| Crystal | Symmetry | Method | Result |
|---|---|---|---|
| Zn₃Ni₁₂Mn | P4/mmm, no. 123 | r²SCAN | Mn local moment 3.47 μ_B |
| RhFe₂Ti | F-43m, no. 216 | r²SCAN | Ti local moment -0.54 μ_B; Rh local moment 0.57 μ_B |